Calculations on CoFe (space group Pm-3m) (in tension along [100], other stresses relaxed) with GGA-PBEsol yield a distance between the Co-Co neighbours that the load stretches most (at 11.2% tensile strain) of 3.117 Å, a distance between the Co-Co neighbours that the load stretches most (at 12.5% tensile strain) of 3.152 Å, a distance between the Co-Co neighbours that the load stretches most (at 13.1% tensile strain) of 3.170 Å, a distance between the Co-Co neighbours that the load stretches most (at 13.8% tensile strain) of 3.187 Å and a distance between the Co-Co neighbours that the load stretches most (at 15% tensile strain) of 3.222 Å.

Calculations on cobalt aluminide (space group Pm-3m) (in shear on (110) along [1-11], other stresses relaxed) with r²SCAN (remark: run without spin, though a magnetic state lies lower at the highest stress) yield a distance between the Co-Co neighbours that the load stretches most (at 17.5% shear strain) of 3.125 Å, a distance between the Co-Co neighbours that the load stretches most (at 21% shear strain) of 3.193 Å, a distance between the Co-Co neighbours that the load stretches most (at 24.5% shear strain) of 3.263 Å, a distance between the Co-Co neighbours that the load stretches most (at 28% shear strain) of 3.333 Å and a distance between the Co-Co neighbours that the load stretches most (at 31.5% shear strain) of 3.397 Å.